Simulation summary

WMoS2Te2 (space group P-3m1); r²SCAN+rVV10; unit-cell edge length a: 3.335 Å; cell length c: 26.85 Å
Ba₃AsClBr₂ (space group P4/mmm); HSE06 hybrid DFT; unit-cell edge length a: 6.530 Å; cell length c: 6.635 Å; crystal density: 4.004 g/cm³; ⟨d_NN⟩: 3.265 Å; mean separation ⟨d⟩ between arsenic and its 6 closest neighbors: 3.283 Å
α-UO3 (space group P-3m1); DFT (PBEsol); unit-cell edge length a: 3.762 Å; cell length c: 4.115 Å [measured: a = 3.97, c = 4.16 Å (α)]
La₂Co₄Ge₃P (space group P4mm), yttrium at the lanthanum position (next to 8 Co, 6 Ge, 4 La and 4 P), substitution level 1/6; DFT (PBEsol); unit-cell edge length a: 3.963 Å; cell length c: 10.12 Å; average nearest-neighbor distance at the 22-coordinate dopant site: 3.314 Å; atomic volume change ΔΩ/Ω_0: -1.501 %
c-BN; r2SCAN meta-GGA; unit-cell edge length a: 3.613 Å [measured: a = 3.615 Å (cubic (fcc))]
Th3P4-type U₃Sb₄, germanium at the antimony position, Ge doping level: 6.25%; DFT (PBEsol); unit-cell edge length a: 8.914 Å; average nearest-neighbor distance at the 9-coordinate dopant site: 3.115 Å; atomic volume change ΔΩ/Ω_0: -1.329 %
D022 VPt₃ (space group I4/mmm), iridium at the vanadium position, Ir doping level: 12.5%; r2SCAN meta-GGA; unit-cell edge length a: 3.865 Å; cell length c: 7.901 Å; average nearest-neighbor distance at the 12-coordinate dopant site: 2.776 Å; atomic volume change ΔΩ/Ω_0: 0.160 %
VAu₃ (space group Pmmn), niobium at the vanadium position, substitution level 1/8; DFT (PBEsol); unit-cell edge length a: 4.658 Å; b-axis lattice constant: 5.841 Å; cell length c: 4.818 Å; average nearest-neighbor distance at the 12-coordinate dopant site: 2.855 Å; atomic volume change ΔΩ/Ω_0: 0.536 %